Computed values

amorphous Al2O3 with 7.2 OH per nm², reaction O-H* + SiH4 → O-SiH3* + H2, 1.11 nm² cell, gas at 10 Pa / transition-state theory on r2SCAN+rVV10 (remark: this method missed its lab check on sticking probabilities; a higher saddle may lie on the way; an unconfirmed saddle; an upper limit; from a constrained structure, not a true saddle; one patch of a glass that a learned potential made; other bonds change too; the slab has a lower form) / log10 of the reverse rate constant in s⁻¹ (250 °C): 0.8 / log10 of the reaction probability per collision (250 °C): -6.4
Mo (110), bare, reaction MoO2Cl2 → MoO2Cl* + Cl* at a full inhibitor layer of ethanethiol (bound by EtSH → C2H5S* + ½ H2; 5.9 per nm²), less one molecule per cell,, 1.54 nm² cell, gas at 10 Pa / transition-state theory on r2SCAN+rVV10 (remark: not checked against measurements; from a constrained structure, not a true saddle; the rate leaves out the wait in a deeper state, so may be far too fast; the top may be a constrained point on the way into the layer; with estimated vibrations) / log10 of the reverse rate constant in s⁻¹ (400 °C): -5.5 / log10 of the reaction probability per collision (400 °C): 0.0
amorphous SiO2 surface bearing 4.1 OH groups per nm², reaction O-H* + SiMe2Cl2 → O-SiMe2Cl* + HCl (SiMe2Cl2 = dichlorodimethylsilane), 1.45 nm² cell, gas at 10 Pa / transition-state theory on optB88-vdW//r2SCAN+rVV10 (remark: r2SCAN+rVV10 missed its lab check on sticking probabilities; one patch of a glass that a learned potential made; the reference surface relaxed to a lower form; the slab has a lower form) / log10 of the reverse rate constant in s⁻¹ (250 °C): 1.5 / log10 of the reaction probability per collision (250 °C): -7.5
Co (0001), bare, reaction [C2H3O2]* + MoCl5 → Cl* + [C2H3O2]MoCl4* at a full inhibitor layer of acetic acid (bound by AcOH → C2H3O2* + ½ H2; 6.8 per nm²), 1.47 nm² cell, gas at 10 Pa / transition-state theory on optB88-vdW//r2SCAN+rVV10 (remark: not checked against measurements; a chelated product may be lower; a product has no bond to the surface, and might desorb; an unconfirmed saddle; each molecule is taken to wait as the bound ion; with estimated vibrations) / log10 of the reverse rate constant in s⁻¹ (400 °C): -3.3
Cu (111), bare, reaction Hf(NMe2)4 → C8H23HfN4* + H* (by C-H scission; Hf(NMe2)4 = tetrakis(dimethylamido)hafnium) at a full inhibitor layer of methanethiol (bound by MeSH → CH3S* + ½ H2; 6.1 per nm²), 1.48 nm² cell, gas at 10 Pa / transition-state theory on r2SCAN+rVV10 (remark: not checked against measurements; an unconfirmed saddle; other bonds change too; the inhibitors move aside, over an unknown barrier; with estimated vibrations) / log10 of the reverse rate constant in s⁻¹ (250 °C): 3.3
W (110), bare, reaction Ru(tmm)(CO)3 → C7H5O3Ru* + H* (by C-H scission; Ru(tmm)(CO)3 = tricarbonyl(trimethylenemethane)ruthenium), 1.13 nm² cell, gas at 10 Pa / transition-state theory on r2SCAN+rVV10 (remark: this method missed its lab check on sticking probabilities) / log10 of the reverse rate constant in s⁻¹ (250 °C): 3.6 / log10 of the reaction probability per collision (250 °C): 0.0
amorphous HfO2 surface bearing 6.7 OH groups per nm², reaction O-H* + Hf(NMe2)4 → O-Hf(NMe2)3* + HNMe2 (Hf(NMe2)4 = tetrakis(dimethylamido)hafnium) at a full inhibitor layer of butylphosphonic acid (bound by BuPO3H2 + OH* → PC4H10O3* + H2O; 3.3 per nm²), less one molecule per cell,, 1.19 nm² cell, gas at 10 Pa / transition-state theory on rev-vdW-DF2//r2SCAN+rVV10 (remark: not checked against measurements; one patch of a glass that a learned potential made; other bonds change too; with estimated vibrations) / log10 of the reverse rate constant in s⁻¹ (250 °C): -0.1
amorphous Ta2O5 surface bearing 4.7 OH groups per nm², reaction O-H* + Hf(NMe2)4 → O-Hf(NMe2)3* + HNMe2 (Hf(NMe2)4 = tetrakis(dimethylamido)hafnium) at a full inhibitor layer of trimethoxy(propyl)silane (bound by Si(nPr)(OMe)3 + H* → SiC5H13O2* + CH4O; 1.6 per nm²), less one molecule per cell,, 1.27 nm² cell, gas at 10 Pa / transition-state theory on HSE06-D3(BJ)//r2SCAN+rVV10 (remark: not checked against measurements; a higher saddle may lie on the way; an unconfirmed saddle; one patch of a glass that a learned potential made; the slab has a lower form; with estimated vibrations) / log10 of the reverse rate constant in s⁻¹ (250 °C): -0.7 / log10 of the reaction probability per collision (250 °C): -0.3
bare TiN(100) surface, reaction TiCl4 → TiCl3* + Cl* at a full inhibitor layer of acetylacetone (enol) (bound by Hacac → C5H7O2* + ½ H2; 3.4 per nm²), less one molecule per cell,, 1.78 nm² cell, gas at 10 Pa / transition-state theory on rev-vdW-DF2//r2SCAN+rVV10 (remark: not checked against measurements; from a constrained structure, not a true saddle; the rate leaves out the wait in a deeper state, so may be far too fast; the top may be a constrained point on the way into the layer; with estimated vibrations) / log10 of the reverse rate constant in s⁻¹ (250 °C): -9.5 / log10 of the reaction probability per collision (250 °C): -0.6
bare Pt(111), reaction Hf(NMe2)4 → C8H23HfN4* + H* (by C-H scission; Hf(NMe2)4 = tetrakis(dimethylamido)hafnium) at a full inhibitor layer of ethanol (bound by EtOH → C2H5O* + ½ H2; 4.2 per nm²), less one molecule per cell,, 1.67 nm² cell, gas at 10 Pa / transition-state theory on r2SCAN+rVV10 (remark: not checked against measurements; from a constrained structure, not a true saddle; with estimated vibrations) / log10 of the reverse rate constant in s⁻¹ (250 °C): 7.7 / log10 of the reaction probability per collision (250 °C): 0.0
amorphous Si3N4 film surface with NH2 and NH site densities of 4.3 and 4.3 nm⁻², respectively, reaction C4H11N* → C4H8 + H2N* + H* at a full inhibitor layer of butylamine (bound by BuNH2 → C4H11N*; 1.7 per nm²), 1.16 nm² cell / transition-state theory on ωB97M-V//r2SCAN+rVV10 (remark: r2SCAN+rVV10 missed its lab check on layers' densities and losses; its edge-sharing tetrahedra may be unusually reactive; one patch of a glass that a learned potential made; other bonds change too; the slab has a lower form) / log10 of the reverse rate constant in s⁻¹ (250 °C): -8.6 / Arrhenius activation energy of desorption of the gaseous product (250 °C): 0.42 eV / log10 of the rate constant of desorption of the gaseous product in s⁻¹ (250 °C): 12.1
Ru (0001), bare, reaction Ta(NMe2)5 → C10H29N5Ta* + H* (by C-H scission; Ta(NMe2)5 = pentakis(dimethylamido)tantalum) at a full inhibitor layer of bis(dimethylamino)dimethylsilane (bound by SiMe2(NMe2)2 → SiC6H17N2* + ½ H2; 1.9 per nm²), 1.57 nm² cell, gas at 10 Pa / transition-state theory on rev-vdW-DF2//r2SCAN+rVV10 (remark: not checked against measurements; a product has no bond to the surface, and might desorb; an unconfirmed saddle; the inhibitors move aside, over an unknown barrier; with estimated vibrations) / log10 of the reverse rate constant in s⁻¹ (250 °C): 5.6